HSE run on 4H-SiC (space group P6_3mc), complex formed by a P-for-C substitution and a vacant C site, 4H polytype, charge 0, spin 1/2, on the hexagonal site of C and the quasi-cubic site of C, about Cs symmetry, nucleus: C with 4 Si at 1.86 to 1.90 Å, 1.9 Å from the atom with the most spin, mean of 2 alike (remark: this charge is never the stable one) finished: smallest-magnitude principal value of the ¹³C hyperfine tensor = 3.15 MHz, intermediate-magnitude principal value of the ¹³C hyperfine tensor = 3.52 MHz, principal ¹³C hyperfine coupling constant of largest magnitude = 8.33 MHz, part of the ¹³C hyperfine constant a_iso due to core-electron spin polarization = -1.13 MHz